Calculated properties

Q: What does ωB97M-V/SMD//B3LYP-D4 give for the fourth transition state in the aqueous cleavage of the Si-N bond of Si(NHSiH3)2F-NHSiH3 (a cluster model of silicon nitride) by F⁻ (3 further explicit waters, etchant at 1 mol/L, associative path; at this point: Si-N breaks)?
A: The WBI of the Si–N bond to the leaving group is 0.18, the IAO charge on the central Si atom is 1.82 e and the leaving-nitrogen IAO charge is -0.97 e.

Task: estimate the r2SCAN+rVV10 result for Ti_6 cluster on monolayer MoS2 (putative global minimum, unreacted with the surface) (remark: this method missed its lab check; rests on an intact structure that is metastable against reacting with the surface).
Answer: energy gain per atom on clustering of isolated adatoms (positive if clustering is favourable) 1.17 eV, energy required to detach a single atom from the cluster onto the bare surface as an isolated adatom 1.47 eV, formation energy per atom with respect to bulk metal 1.28 eV, binding energy per atom relative to free atoms (positive = bound) 3.59 eV, fragmentation energy into adsorbed clusters of 4 and 2 atoms 1.95 eV and fragmentation energy into adsorbed clusters of 3 and 3 atoms 0.38 eV

Task: estimate the harmonic transition-state theory on optB88-vdW//rev-vdW-DF2 result for the reaction Ru(Me-amd)2(CO)* → Ru(Me-amd)2* + CO* on Ru(0001) (Me-amd: N,N'-dimethylacetamidinate) (remark: the same calculation in rev-vdW-DF2 missed its lab check on barriers; an earlier saddle may be higher).
Answer: log10 k_f(200 °C) in s⁻¹ 11.3, log10 k_f(300 °C) in s⁻¹ 11.9, log10 k_f(400 °C) in s⁻¹ 12.3 and log10 of the reverse rate constant in s⁻¹ at 300 °C, per site at unit coverages 9.9

Q: What does harmonic transition-state theory on rev-vdW-DF2 give for the reaction NH* + O* → OH* + N* on Si-terminated CoSi2(111) precovered with 5.4 SiCl per nm² (periodic surface cell of 1.12 square nanometres) (remark: this method missed its lab check on clean surfaces' barriers; a lower minimum lies just before the saddle; only an estimate, as no saddle converged)?
A: The common logarithm of the rate constant of the forward reaction in s⁻¹ per site, at 200 °C and unit coverages is 7.8, the common logarithm of the rate constant of the forward reaction in s⁻¹ per site, at 300 °C and unit coverages is 9.0 and the common logarithm of the rate constant of the forward reaction in s⁻¹ per site, at 400 °C and unit coverages is 9.9.

Q: What does HSE06 give for non-crystalline In-Ga-Zn oxide with In, Ga and Zn in a 2:1:2 molar ratio (remark: a learned potential made the glass; this method's gaps are too narrow, to judge by measurements; larger cells give narrower gaps)?
A: The calculated band gap including tail states is 2.32 eV.

Q: What does LC-ωPBE-D3(BJ)/SMD//B3LYP-D4 with no outer waters give for the reaction of [In(C3H4N2)(H2O)5]³⁺ with C3H4N2 in water to yield [In(C3H4N2)2(H2O)4]³⁺ and H2O (ligand, in any protonation state: imidazole) (remark: the same calculation in ωB97M-V/SMD missed its lab check; the method's mean absolute error on like measurements is 8.8 log units)?
A: The base-10 logarithm of the binding constant K at 25 °C is 5.8.

Q: What does B2GP-PLYP-D3(BJ)//ωB97X-D3(BJ) give for the gas-phase dissociative ionization e⁻ + SiEt(NMe2) → SiEt + NMe2⁺ + 2 e⁻ (remark: not checked against measurements; a ground state's spin is unsure; the ion is taken intact, though it has a lower isomer)?
A: The thermochemical threshold at 0 K is 12.80 eV.

Q: What does ωB97M-V/SMD//B3LYP-D4 give for the aqueous cleavage of the Si-O bond of Si(OSi(OH)3)(OH)2-OSi(OH)3 (a cluster model of SiO2) by water (3 further explicit waters, in pure water, associative path) (remark: this method missed its lab check)?
A: The Gibbs free energy barrier at 25 °C (largest rise from the reactants or any preceding minimum) is 81.2 kJ/mol and the log10 of the pseudo-first-order Eyring rate constant per bond in s⁻¹ at 25 °C in pure water is -1.4.